DFT results

[PBE] wurtzite InN (11-20) surface, 5.3-Å-thick slab: ionization energy = 5.24 eV